| compound | case | functional | remark | result |
|---|---|---|---|---|
| InGaZnO4 (amorphous) | Ga atom (bonded to 4 O; 2.87 Å from the defect) at an O vacancy (charge +2; the missing O was bonded to 1 Ga and 2 Zn; nearest metals Zn at 2.0 Å, Zn at 2.0 Å, Ga at 2.6 Å, Ga at 2.9 Å and In at 3.7 Å) | HSE06 on r2SCAN geometries | such values missed their lab check; a learned potential made the glass; includes a lasting rearrangement of the glass | ⁷¹Ga quadrupole coupling constant (C_Q) -26.7 MHz |
| Ga2O3 (amorphous) | Ga atom (bonded to 4 O; 3.95 Å from the defect) at an O vacancy (charge 0; the missing O was bonded to 3 Ga; nearest metals Ga at 1.3 Å, Ga at 1.7 Å, Ga at 2.4 Å, Ga at 3.3 Å and Ga at 3.7 Å) | HSE06 on r2SCAN geometries | such values missed their lab check; a learned potential made the glass | ⁷¹Ga quadrupole coupling constant (C_Q) 9.6 MHz |
| amorphous Ga-Zn oxide (Ga:Zn = 5:1) | Ga atom (bonded to 4 O at 1.85 to 1.97 Å) (the higher in coupling of 2 such), defect-free, quenched sample 2 | HSE06 on r2SCAN geometries | such values missed their lab check; a learned potential made the glass | ⁷¹Ga quadrupole coupling constant (C_Q) 22.9 MHz |
| amorphous InGaZnO_x (In/Ga/Zn molar ratio 1/3/2) | Ga atom (bonded to 4 O; 3.36 Å from the defect) at an O vacancy holding two H (charge 0; as two H on metals; the missing O was bonded to 2 In, 1 Ga and 1 Zn; nearest metals In at 1.6 Å, Ga at 1.8 Å, Zn at 2.7 Å, In at 3.3 Å and Ga at 3.8 Å) | DFT (r2SCAN) | such values missed their lab check; a learned potential made the glass; the structure isn't a minimum in HSE06; includes a lasting rearrangement of the glass | ⁷¹Ga quadrupole coupling constant (C_Q) -19.3 MHz; asymmetry η_Q of the quadrupole coupling tensor 0.87 |